Calculated properties

With HSE06, we obtain for C on Al's site next to Zn on Al's site in alpha-Al2O3 (space group R-3c) (charge +1, spin 1/2, about C1 symmetry, nucleus: O with 2 Al at 1.83 to 1.91 Å and 1 Zn at 1.94 Å, with the most spin) an oxygen-17 hyperfine interaction tensor eigenvalue closest to zero of 71.0 MHz, an intermediate-magnitude principal value of the ¹⁷O hyperfine tensor of 71.9 MHz, a largest-magnitude principal value of the ¹⁷O hyperfine tensor of -297 MHz and a core-polarization contribution to the ¹⁷O isotropic hyperfine coupling constant of 103 MHz. With a mean-field microkinetic model on RPBE//rev-vdW-DF2 (worse than guessing on published processes), we obtain for thermal ALD of molybdenum films on Mo(111) by sequential exposures to Mo(N(CH<sub>3</sub>)<sub>2</sub>)4 and B<sub>2</sub>H<sub>6</sub> (doses: 10 Pa for 2 s then 100 Pa for 10 s, with 5 s purges) (remark: this model missed its lab check; the model has no sink for the precursor's carbon, so any that stays limits growth; saturation is unsure, as dense layers rebuild the surface; no growth of Mo, with solid B favoured; that may be false, as this functional puts deposition too far uphill) a net growth per cycle (GPC) of Mo at 200 °C of 0.00 atoms/nm², a net growth per cycle (GPC) of Mo at 300 °C of 0.00 atoms/nm² and a net growth per cycle (GPC) of Mo at 400 °C of 0.00 atoms/nm². Calculations on the aqueous cleavage of the Ge-Si bond of Ge(OH)2-Si on an edge of a ten-atom cage cut from silicon and capped with H, as on a (100) face, with Si elsewhere (a cluster model of SiGe) by water (3 additional explicit water molecules, pure water, direct pathway without an adduct) with ωB97M-V/SMD//B3LYP-D4 (remark: this method missed its lab check) yield a G(reactant complex) − G(separated reactants) at 25 °C of 6.0 kJ mol⁻¹, a ΔG of the intermediate vs. separated reactants (bond broken, new group bound to the center, 25 °C) of 125.8 kJ mol⁻¹, a ΔG of TS2 vs. separated reactants (H transfer, 25 °C) of 126.5 kJ mol⁻¹ and a Gibbs energy ΔG of the post-reactive complex relative to the reactants at infinite separation (25 °C) of 10.9 kJ mol⁻¹. Calculations on the band of the antisymmetric deformation of CH3 bonded to Ir (2 modes per cell) at the reacting site before the step Me* → CH2* + H* (earlier: Me is adsorbed alone) on clean Ir(111) (simulation cell of 1.0 nm²) with r²SCAN+rVV10 (remark: such values missed their lab check in r2SCAN+rVV10) yield a mean harmonic wavenumber weighted by IR intensity of 1421 1/cm and a harmonic wavenumber after deuteration (H → D) of 1034 1/cm. Calculations on a C atom (bonded to O and 2 C, and to O of the surface) of intact adsorbed hexafluoroacetylacetone (enol) on clean MgO(100) (0.71 nm⁻² coverage) with PBEsol ΔSCF on r²SCAN+rVV10 geometries (remark: not checked against measurements; at best metastable, as a reacted form is lower; a bond of the surface opens) yield a XPS chemical shift of C 1s referenced to C bound to O and 2 C in gaseous Hhfac, with bond lengths to heavy atoms of 1.23, 1.43 and 1.54 Å of -1.32 eV. Calculations on the etch step (*Ge)3GeF + NH3(g) → (*Ge)3Ge(NH2) + HF(g) (NH3 replacing F) on Ge(111), with one F on each top Ge atom (1.25 nm² cell) with r²SCAN+rVV10 (remark: the saddle may be that of another motion) yield a zero-point correction to the activation barrier (from an intermediate) of -0.09 eV and a change in zero-point energy from the separated reactants to the transition state of 0.05 eV. With r²SCAN+rVV10//rev-vdW-DF2, we obtain for the elementary step Al(Me-amd)Cl2* → AlCl2* + Me-amd* on the Al-terminated NiAl(100) surface (Me-amd: N,N'-dimethylacetamidinate) (remark: this method puts whole depositions too far uphill) a reaction energy with each species adsorbed separately of 0.58 eV. Calculations on the (F<sub>O</sub>–Lu<sub>Hf</sub>) defect complex in monoclinic HfO<sub>2</sub> (charge 0, on the O site with 3 Hf at 2.04 to 2.14 Å, atom: Lu with 6 O at 2.13 to 2.31 Å and 1 F at 2.22 Å, part of the defect) with PBEsol ΔSCF on r²SCAN geometries (remark: such values missed their lab check, which had only other elements) yield a ΔE<sub>B</sub>(Lu 4d) relative to Lu_Hf (q = -1) of 0.52 eV. With HSE06 on r²SCAN geometries, we obtain for an O atom (bonded to 1 In and 3 Zn; 3.53 Å from the defect) (the lower in coupling of 2 such) at an O vacancy holding one H (charge +1; as H on metal; the missing O was bonded to 4 Zn; nearest metals Zn at 1.9 Å, Zn at 1.9 Å, Zn at 2.4 Å, Zn at 3.1 Å and Zn at 3.2 Å) in a-In-Zn-O (cation ratio In:Zn = 1:2) (remark: such values missed their lab check; a learned potential made the glass) a nuclear quadrupole coupling constant C_Q of ¹⁷O of -1.43 MHz. With r2SCAN, we obtain for wurtzite GaN with Mg on 25% of the cation sites and W on 8.33% of the cation sites (stress-free, one quasi-random Ga32Mg12W4N48 cell, lowest unconstrained path found for polarization reversal in 48 formula units) (remark: not checked against measurements) an activation barrier for ferroelectric switching of 105.1 meV per formula unit. Calculations on InCp + PH<sub>3</sub> → In(PH<sub>2</sub>) + CpH (gas phase) with ωB97X-D3(BJ) yield a first reactant's reacting In–C bond length of 2.59 Å, a Mayer bond order of the reacting In-C bond in the first reactant of 1.35, a Hirshfeld atomic charge on indium in reactant 1 of 0.23 e, a H–P bond length (reacting bond, second reactant) of 1.42 Å and a second-reactant Mayer bond order for the H–P bond that undergoes reaction of 0.98. With CCSD(T)//ωB97X-D3(BJ), we obtain for the gas-phase ligand-exchange reaction SiCl(CH<sub>3</sub>)<sub>3</sub> + GeH<sub>4</sub> → SiHCl(CH<sub>3</sub>)<sub>2</sub> + GeH<sub>3</sub>CH<sub>3</sub> (remark: not checked against measurements; its basis overbinds saddles with such heavy atoms, so the barrier is probably too low) an enthalpy of the singlet transition state relative to the separated reactants at 298 K of 319.9 kJ mol⁻¹. Calculations on interstitial Ni in HfSiO4 (space group I41/amd) with DD-RSH-CAM (remark: a lower state may be missing; less sure for a partly filled d or f shell; this method missed its lab check) yield an E(3+/2+) - E<sub>VBM</sub> of 0.41 eV, an E<sub>CBM</sub> - E(3+/2+) of 8.49 eV, an E(2+/+) - E<sub>VBM</sub> of 5.62 eV, an E<sub>CBM</sub> - E(2+/+) of 3.28 eV, an E(+/-) - E<sub>VBM</sub> of 7.32 eV and an E<sub>CBM</sub> - E(+/-) of 1.58 eV. With r2SCAN, we obtain for interstitial H in amorphous In-Y oxide (In:Y = 5:1) (charge -1, as a hydroxyl whose O is bonded to In at 2.18 Å, In at 2.36 Å, In at 2.36 Å, with the next O 2.64 Å from H) (remark: a learned potential made the glass; this method's wavenumbers just missed their lab check) a ν_O-H (harmonic) of 3643 1/cm, a d(O–H) of 0.972 Å and a Bader charge of H of 0.57 e. Calculations on the third intermediate in the aqueous cleavage of the Si-H bond of SiH(NH2)2-H (a cluster model of hydrogen-rich nitride or polysilazane) by HF2⁻ (3 further explicit waters, etchant at 1 mol/L, associative path; at this point: with the bond broken and a new group on the center) with ωB97M-V/SMD//B3LYP-D4 yield a partial charge on the central Si from IAO population analysis of 1.64 e and an IAO partial charge of the leaving hydrogen atom of -0.65 e. With rev-vdW-DF2, we obtain for N,N'-dimethylacetamidinate adsorbates on the Al/Ru-terminated RuAl(110) surface (1.77 nm² cell, Me-amd: N,N'-dimethylacetamidinate) (remark: not checked against measurements; a forced packing, past saturation) an E<sub>f</sub>/adsorbate (mean) at 3.9 per nm², gas references CH<sub>4</sub>, NH<sub>3</sub> and H<sub>2</sub> of 3.45 eV.